First-principles data

formula, system, theory, remark, transition level above valence band of amorphous In2O3 (-1/-2) [eV]
interstitial O near the interface of amorphous HfO2 on amorphous In2O3, "1.4 Å into the amorphous In2O3 from interface 1, bonded to 2 In + 1 O at charge +2, bonded to 4 In at charge -2", HISS, one site in one model; a metastable level in HSE06; not converged with the cell's size; the same calculation in HSE06 missed its lab check, 1.62